Calculated properties

vdW-DF-cx predicts that the neutral cesium vacancy in Cs2NaMnH6 (P-3m1) (vs. pure elements, 30 atoms/cell) (remark: doubtful: it includes the strain energy of another functional's geometry) has a formation energy of 1.44 eV. r2SCAN+SOC predicts that a 2D sheet of NiTa2Se6 has a work function of 5.19 eV. DFT-r2SCAN predicts that manganese on the cobalt site in Ir7Co (Fm-3m) (substitution level 1/4) (remark: doubtful) has a net spin moment of the cell of 14.19 μB. rigid-ion Morse (force field) predicts that ZnGeO3 ilmenite has an elastic constant C44 of 56.96 GPa, a Poisson's ratio (Hill average) of 0.300, a longitudinal speed of sound in a polycrystal of 6.985 km/s, a transverse speed of sound in a polycrystal of 3.731 km/s and an elastic Debye temperature of 581.3 K. rev-vdW-DF2 gives Ta2Sn3S7Se3 (Cm) a formation energy of -0.67 eV per atom. DFT-r2SCAN gives hafnium on the yttrium site in Y2Al3Si2 (C2/m) (substitution level 1/8) a density of states within about 0.4 eV of the Fermi level of 0.259 states/eV per atom. rev-vdW-DF2 predicts that tantalum on the titanium site in B11 TiAg (substitution level 1/16) has a density of states within about 0.4 eV of the Fermi level of 0.666 states/eV per atom. DFT-HSE06 gives antimony on the silicon site (site 4 of 6) in Si8CGe7 (Pmm2) (substitution level 1/16) a computed gap between filled and empty levels of 0.000 eV.